According to PET-OMat-S (machine-learned potential), AgBSe2 (space group C2/m) has a Hill shear modulus of 14.12 GPa, a VRH Young's modulus of 37.96 GPa, a maximum phonon frequency at Γ (simulation cell) of 887.9 cm^-1, a ν_H of 0.344, an aggregate compressional wave velocity V_P of 3.309 km s⁻¹ and a transverse elastic wave velocity in the polycrystal of 1.613 km s⁻¹. According to PET-MAD-S 1.6 (machine-learned potential), ZnPd2Pt (space group Pmmm) has a bulk modulus B of 174 GPa. At the HSE06 hybrid DFT level, GeSi4C4Sn (space group I-4) shows a mean atomic volume of 13.0 Å³/atom. At the MACE-MPA-0 (machine-learned potential) level, NbHfSiN (space group R3m) shows a Hill shear modulus of 51.27 GPa, a VRH Young's modulus of 138.7 GPa, a c11 of 219.1 GPa, a c12 of 104.8 GPa, a c13 of 135.9 GPa and a c33 of 224.2 GPa. According to PBEsol+D4+SOC, Al4PAsSb2 (space group Pmm2) has an enthalpy of formation of -0.22 eV/atom. According to PET-OMAD-S (machine-learned potential), Pb5S4Te (space group C2/m) has a Hill shear modulus of 25.84 GPa, a VRH Young's modulus of 65.92 GPa, a ν_H of 0.276, an aggregate compressional wave velocity V_P of 3.252 km s⁻¹, a transverse elastic wave velocity in the polycrystal of 1.809 km s⁻¹ and a θ_D from the mean sound velocity of 199.5 K. According to HSE06 hybrid DFT, rutile SnO2 (space group P42/mnm) (+3.6% uniaxial strain along [001]) has a theoretical band-gap energy of 2.53 eV. Experimentally, unstrained SnO2 (P42/mnm) has a band gap of 3.5 eV (approximate). According to PET-MAD-S 1.6 (machine-learned potential), BiCa2Br (space group R-3m) has an enthalpy of formation of -1.53 eV/atom. At the r2SCAN+SOC level, GaCu2Ti (space group P63/mmc) shows a density of states within about 0.2 eV of the Fermi energy of 0.454 states/eV per atom. According to r2SCAN meta-GGA, Ga3MgO (space group Pm-3m) has a volumetric mass density of 4.769 g/cm^3, an average nearest-neighbor distance of 2.398 Å, a cell length a of 4.429 Å and a mean distance d_avg of the 2 nearest atoms from the Ga site of 2.214 Å. According to MS1, spinel CdIn2O4 (space group Fd-3m) has a theoretical band-gap energy of 1.32 eV. At the GGA-PBEsol level, AlGa2ScN4 (space group P2/m) (constrained to the ScIn2AlN4 lattice) shows a theoretical band-gap energy of 0.80 eV.